Simulation summary

Q: What does r2SCAN on r2SCAN+rVV10 geometries give for an O atom (in C12H10Co2O6; bonded to C, and to 2 Mo of the surface) of reacted dicobalt hexacarbonyl tert-butylacetylene (rearranged) on Mo(110) with one threefold-site O atom per two top-layer Mo atoms (2×1 periodicity) (coverage 0.55 per nm²) (remark: other products may be lower)?
A: The net Bader charge of the oxygen atom in the ground state is -1.22 e, the final-state Bader charge of O, including the core-hole charge is -0.79 e and the Bader electron gain ΔN of the adsorbate in response to core ionization (overestimates the transferred charge) is 0.62.

Task: estimate the r2SCAN+rVV10 result for the reaction B-N + HBr → B-Br + H-N of one molecule with one B-N bond in a-BN (sp²) (at one 1.46 Å bond picked as typical, with the attacked B bonded to 3 N, and the leaving N to 3 B at angles of 121° and 129° to the bond) (remark: this method missed its lab check on reaction energies; the glass is a bond-switching model; the molecule splits at another bond first; the attacked bond doesn't fully break).
Answer: reaction energy relative to the gas-phase molecule and the pristine glass (negative = exothermic) 0.26 eV

Q: What does PBEsol ΔSCF on HSE06 geometries give for a Si atom (bonded to 3 O at 1.62 to 1.64 Å and 1 Si at 2.42 Å; 1.4 Å from the defect's centre; 6.1 Å into the amorphous SiO2 from the interface) at an O vacancy (charge 0; 6.2 Å into the amorphous SiO2 from the interface) in a stack of monoclinic HfO2(001) on amorphous SiO2 (remark: atoms' shifts narrowly missed their lab check; one small model of the interface; the frozen core made Si's shifts 12% too large in test molecules)?
A: The E$_{B}$(Si 2p, with defect) − E$_{B}$(Si 2p, same atom without defect) is -0.65 eV, the Si 2p chemical shift due to initial-state effects, relative to the same atom in the defect-free system is -0.18 eV and the final-state relaxation contribution to the Si 2p BE shift vs. the same atom with no defect is -0.47 eV.

Task: estimate the HSE result for Al on Hf's site next to Zr on Hf's site in monoclinic HfO2 (P21/c) (charge 0, spin 1/2, about C1 symmetry, nucleus: O with 3 Hf at 2.02 to 2.16 Å, 2.93 Å from the atom with the most spin) (remark: a lower, rearranged state exists).
Answer: Fermi contact hyperfine coupling a$_{iso}$ of ¹⁷O -3.82 MHz, anisotropic ¹⁷O hyperfine coupling constant b (A∥ = a + 2b) -4.19 MHz, ¹⁷O nuclear quadrupole coupling e²Qq/h -0.98 MHz, quadrupolar asymmetry parameter η$_{Q}$ 0.66, spin-up minus spin-down electron count in the atom's Voronoi cell 0.022 electrons and s-projected spin magnetization within the atom's PAW sphere 0.001 electrons

Q: What does HSE give for interstitial H near the interface of pseudomorphic Ge on Si(001) (0.0 Å into the Si from interface 1, bonded to 1 Ge + 1 Si at charge +1, bonded to 1 Si at charge -1) (remark: one site in one model; one charge is only metastable; this method missed its lab check; includes rebonding)?
A: The mass-weighted atomic displacement on charge capture or emission, ΔQ (0/-1) is 6.8 amu^½ Å.

Q: What does r2SCAN with half a core hole give for an O atom (neighbours Ga at 1.82 Å (which has 4 O), In at 2.07 Å (5 O), In at 2.19 Å (6 O)) in amorphous In-Ga-Zn-O (In:Ga:Zn = 5:1:3) (defect-free, quenched sample 5, 1 eV broadening, energy scale calibrated to ZnO's measured peak) (remark: not checked against measurements; a learned potential made the glass)?
A: The absolute height of the 1st of 4 peaks in the oxygen K-edge absorption spectrum is 0.94 Mb, the cross section at the 2nd of 4 maxima in the O K-edge NEXAFS is 1.02 Mb, the σ$_{abs}$ at the 3rd of 4 O K-edge peaks is 0.69 Mb and the O K-edge absorption cross section at the 4th of 4 peaks is 0.57 Mb.

Q: What does rev-vdW-DF2 give for WF$_{6}$ on an initially clean (100) surface of TiC (coverage 0.82 per nm², intact) (remark: at best metastable, as a reacted form is lower in r2SCAN+rVV10)?
A: The shortest interfacial W-C bond, adsorbate W to substrate C is 2.05 Å.

Q: What does r2SCAN with a full core hole give for an O atom (neighbours Zn at 1.99 Å (which has 4 O), In at 2.10 Å (5 O), In at 2.20 Å (5 O), In at 2.38 Å (5 O); 3.97 Å from the defect) at an O vacancy (charge +2; the missing O was bonded to 4 In; nearest metals In at 2.2 Å, In at 2.2 Å, In at 2.4 Å, In at 2.4 Å and In at 3.0 Å) in amorphous In-Zn oxide (In:Zn = 5:1) (1 eV broadening, energy scale calibrated to ZnO's measured peak) (remark: not checked against measurements; a learned potential made the glass)?
A: The absolute height of the 1st of 2 peaks in the oxygen K-edge absorption spectrum is 1.07 Mb and the cross section at the 2nd of 2 maxima in the O K-edge NEXAFS is 0.76 Mb.

Q: What does r²SCAN give for a niobium atom occupying an aluminum lattice site (Nb$_{\mathrm{Al}}$) in ordered Ga$_{0.875}$Al$_{0.125}$As (F-43m, no. 216) (an ordered alloy)?
A: The niobium Bader net charge at a total defect charge of +2 is 1.45 e, the niobium Bader net charge at a total defect charge of +1 is 1.36 e and the niobium Bader net charge at a total defect charge of 0 is 1.23 e.

Task: estimate the RPBE//r2SCAN+rVV10 result for the reaction O-SiH2(NHtBu)* + OH → O-SiH(NHtBu)* + H2O (hydrogen abstraction by a radical; following O-H* + SiH2(NHtBu)2 → O-SiH2(NHtBu)* + tBuNH2; the grafted Si is bonded to one O of the surface) on low-cristobalite SiO$_{2}$(101) carrying 4.9 single (Q³) SiOH groups per 100 Å² (1.63 nm² cell) (remark: not checked against measurements).
Answer: net energy change from isolated reactants to isolated products -1.39 eV, reaction energy ΔE$_{r}$ before product desorption, referenced to the separated reactants -1.44 eV and volatile by-product desorption energy 0.05 eV

Task: estimate the RPBE on r2SCAN geometries result for the recoil ejection of S from the surface of S/Ru(0001) at a coverage of 1.3 atoms/nm² (kick along the outward normal to the S atom, which has 3 S-Ru bonds to the surface and is outermost, 0.76 nm² cell at 0 K) (remark: the same calculation in r2SCAN missed its lab check on differences between elements' cohesive energies).
Answer: unrelaxed removal energy of neutral S (all atoms fixed) 5.46 eV

Q: What does HISS give for an In vacancy near the interface of Al2O3 on cation-terminated In0.5Ga0.5As(001) (3.3 Å into the In0.5Ga0.5As from interface 2, the lower cation-terminated (001) face of In0.5Ga0.5As against Al2O3, at a site bonded to 4 As) (remark: one site in one model; one charge is only metastable; the defect moves or rebonds away from this site; not converged with the cell's size; the same calculation in HSE06 missed its lab check)?
A: The ε(+3/+2) − E$_{VBM}$, In$_{0.5}$Ga$_{0.5}$As is 1.04 eV.